DFT (PBEsol) run on Ca2Au2Cu3 (C2/m, #12), -1.2% uniaxial strain along [001] finished: volume per atom = 18.4 Å³/atom
DFT-LDA run on Ni2AgCuIn2 (P-6m2, #187) finished: volume per atom = 14.6 Å³/atom
DFT-LDA run on Rh2CoPb (I4/mmm, #139) finished: E_form = 0.15 eV atom⁻¹
hybrid DFT (HSE06) run on Ti2Au4Cd3 (P-3m1, #164) finished: volume per atom = 18.1 Å³/atom
DFT-LDA run on VTaCS2 (P3m1, #156) finished: density of states N(E) averaged over approximately EF ± 0.2 eV = 0.281 states/eV per atom
DFT (r2SCAN) run on MgTi2C (R-3m, #166) finished: E_form = -0.58 eV atom⁻¹
DFT (r2SCAN) run on In6MoO12 (R-3, #148) finished: volume per atom = 12.4 Å³/atom
WC run on WCr2PtP (P4/mmm, #123) (remark: doubtful: it includes the strain energy of another functional's geometry) finished: E_form = 0.62 eV atom⁻¹
r2SCAN+D3(BJ) run on C3H6S (P21/c, #14) finished: volume per atom = 9.9 Å³/atom
SevenNet-l3i5 (machine-learned potential) run on Nb3MoN3 (Immm, #71) finished: compression modulus = 294 GPa
DFT (r2SCAN) run on A15 W, -0.5% uniaxial strain along [110] finished: strain energy per atom = 0.431 meV per atom, uniaxial stress (tension positive) = -1.679 GPa
DFT (PBEsol) run on TaTi2O6 (P-31m, #162), P-31m order with 33% unlike pairs finished: magnetic moment per atom = 0.05 μB/atom
SevenNet-l3i5 (machine-learned potential) run on IrCo6Ti5 (Cmmm, #65) finished: volume per atom = 13.1 Å³/atom
DFT (PBEsol) run on Cs2NiTeO6 (P-3m1, #164) finished: arithmetic mean of the Voigt and Reuss shear moduli = 16.86 GPa, Hill-averaged Young's modulus = 43.71 GPa, elastic stiffness coefficient c11 = 43.73 GPa, elastic stiffness coefficient c12 = 19.63 GPa, elastic stiffness coefficient c13 = 7.75 GPa
PET-OMAD-S (machine-learned potential) run on Ga3In3P2Sb4 (Cm) finished: arithmetic mean of the Voigt and Reuss shear moduli = 23.30 GPa, Hill-averaged Young's modulus = 60.56 GPa, isotropic Poisson ratio (VRH) = 0.300, theoretical Vickers hardness (Hv, empirical model) = 3.518 GPa, longitudinal sound speed in the polycrystalline material = 3.883 km/s, polycrystalline shear wave velocity = 2.077 km/s
DFT (r2SCAN) run on TaCoNi2 (Amm2, #38), +3% biaxial strain in the (001) plane, other dimensions held finished: average distance from each atom to its closest neighbor = 2.506 Å, shortest Ni–X distance (X in the first shell) = 2.487 Å, longest Ni–neighbour distance in the first coordination sphere = 2.815 Å
DFT (PBEsol) run on Ti8Fe6IrPt (I4/mmm, #139) finished: elastic stiffness coefficient c33 = 311.6 GPa, elastic stiffness coefficient c44 = 67.25 GPa, isotropic Poisson ratio (VRH) = 0.334, longitudinal sound speed in the polycrystalline material = 6.037 km/s, polycrystalline shear wave velocity = 3.013 km/s, θD from the mean sound velocity = 427.6 K
DFT (r2SCAN) run on Li2TlGaSe4 (I-42m, #121), +1.5% shear strain between [001] and [110] finished: CBM effective mass = 0.16 m₀
DFT (PBEsol) run on AmI3 (P63/m, #176) finished: elastic stiffness coefficient c44 = 19.54 GPa, highest spin moment of any atom = 6.154 μ_B, isotropic Poisson ratio (VRH) = 0.275, longitudinal sound speed in the polycrystalline material = 2.208 km/s, polycrystalline shear wave velocity = 1.231 km/s, θD from the mean sound velocity = 123.5 K
HSEsol run on Pb5Sn2S7 (C2/m, #12), at 2 GPa finished: calculated minimum vertical band gap = 0.203 eV, median optical transition energy = 2.844 eV
PBEsol+DMFT run on PtFePdNi (P2/m, #10) finished: maximum long-time d-shell magnetic moment in the paramagnetic phase = 2.825 μ_B, largest instantaneous d-shell magnetic moment = 2.961 μ_B
MACE-MPA-0 (machine-learned potential) run on Ba3Nb2TiO9 (P-3m1, #164) (remark: without LO-TO splitting) finished: highest-frequency Γ mode without LO–TO splitting = 553 cm⁻¹
hybrid DFT (HSE06) run on Nb2WReSe8 (Pmm2, #25) finished: calculated VBM–CBM gap = 0.00 eV
PET-MAD-S 1.6 (machine-learned potential) run on corundum-type In2S3, +5.4% shear strain between [11-20] and [1-100] finished: strain energy per atom = 5.446 meV per atom, shear component of the stress tensor = 1.473 GPa
GFN1-xTB (tight binding) run on ordered Ga0.4Al0.6P (Cm, #8), -0.75% uniaxial strain along [100] finished: strain energy per atom = 0.431 meV per atom, uniaxial stress (tension positive) = -0.860 GPa
hybrid DFT (HSE06) run on Sc2YS (R-3m, #166) finished: density of states N(E) averaged over approximately EF ± 0.2 eV = 0.843 states/eV per atom, mean Fermi velocity ⟨vF⟩ = 2.441 10⁵ m/s, arithmetic mean of the Voigt and Reuss shear moduli = 30.42 GPa, Hill-averaged Young's modulus = 78.61 GPa, elastic stiffness coefficient c11 = 116.5 GPa, elastic stiffness coefficient c12 = 31.22 GPa
SevenNet-0 (machine-learned potential) run on La3Zn2Cd4 (C2/m) finished: frequency of the lowest Γ-point optical mode (negative values denote imaginary frequencies) = 27.60 cm⁻¹
DFT (PBEsol) run on NaZnF3 (R3c) (remark: doubtful) finished: directionally averaged hole effective mass (harmonic mean) = 1.557 m₀
DD-PBE0 run on Al3LuSc2O9 (P3m1, #156) finished: calculated VBM–CBM gap = 4.61 eV
MACE-MPA-0 (machine-learned potential) run on CoNi3PbGe (P3m1, #156) finished: elastic stiffness coefficient c44 = 31.88 GPa, isotropic Poisson ratio (VRH) = 0.377, longitudinal sound speed in the polycrystalline material = 3.455 km/s, polycrystalline shear wave velocity = 1.534 km/s, θD from the mean sound velocity = 213.7 K
HISS run on MgHg3S4 (P-43m) finished: calculated VBM–CBM gap = 1.78 eV
DFT (r2SCAN) run on Rb2AgBiBr6 (Fm-3m, #225), +1% uniaxial strain along [111] finished: volume per atom = 36.0 Å³/atom